## La2TiFeO6 (Fm-3m)
PBEsol results
net magnetization: 0.40 μ_B/atom

## MnZn3 intermetallic (P4/mmm), +1.6% biaxial strain in the (001) plane
LDA results
net magnetization: 0.00 μ_B/atom

## Co5Pt3Ni2 (P4/mmm)
AM05 results
net magnetization: 1.11 μ_B/atom

## Mn2PdSSe2 (P3m1), on the lattice of Mn2NiSSe2
PBEsol results
net magnetization: 1.29 μ_B/atom

## VO (I4/mmm)
PBE results
net magnetization: 0.00 μ_B/atom

## SnVMoSe6 (tin vanadium molybdenum selenide) (P3m1)
LDA results
net magnetization: 0.11 μ_B/atom

## wurtzite MnN
PBEsol results
net magnetization: 0.62 μ_B/atom

## BaLaFe2O6 (Fm-3m)
PBE results
net magnetization: 0.67 μ_B/atom

## Ce3In intermetallic (Pm-3m), -0.75% biaxial strain in the (110) plane
PBEsol results
net magnetization: 0.47 μ_B/atom

## CoZnOSe (P3m1)
PBE+U results
net magnetization: 0.74 μ_B/atom

## Sc2MnS4 (scandium manganese sulfide) (Fd-3m), +1.6% uniaxial strain along [001]
PBE results
net magnetization: 0.71 μ_B/atom

## YCrO3 (yttrium chromium oxide) (R-3c), -0.5% biaxial strain in the (0001) plane
PBE results
net magnetization: 0.00 μ_B/atom

## awaruite (Ni3Fe)
optB88-vdW results
net magnetization: 1.18 μ_B/atom
experiment: saturation moment per atom 1.22 μB (single crystal, 300 K, atomically ordered, volume magnetization)

## TiGaCl6 (R3)
rVV10 results
net magnetization: 0.12 μ_B/atom

## K3NaMn2F8 (P-3m1)
PBE+U results
net magnetization: 0.71 μ_B/atom

## MgFeClBr3, atomically thin sheet, +1% uniaxial strain in its plane, at right angles to a shortest lattice vector
HSEsol results
net magnetization: 0.67 μ_B/atom

## Mo3IrO8 (molybdenum iridium oxide) (R-3), -2.4% biaxial strain in the (0001) plane
PBE results
net magnetization: 0.37 μ_B/atom

## CoAgCuPd (P3m1)
PBEsol results
net magnetization: 0.49 μ_B/atom

## hexagonal MnNiGe (P6_3/mmc), +3% uniaxial strain along [1-100]
r2SCAN results
net magnetization: 1.23 μ_B/atom

## KMnBi intermetallic (P4/nmm)
PBEsol results
net magnetization: 0.00 μ_B/atom

## VO2 (P42/mnm), on the lattice of SnO2
TPSS results
net magnetization: 0.33 μ_B/atom

## CdZnMn4O8 (cadmium zinc manganese oxide) (F222), +3% biaxial strain in the (001) plane, other dimensions held
LDA+U results
net magnetization: 0.00 μ_B/atom

## MnCoPd2 (Pmmm), +2.4% biaxial strain in the (100) plane
revPBE results
net magnetization: 1.60 μ_B/atom

## TiV3O8 (titanium vanadium oxide) (Cm), -3.6% biaxial strain in the (001) plane, other dimensions held
PBEsol results
net magnetization: 0.25 μ_B/atom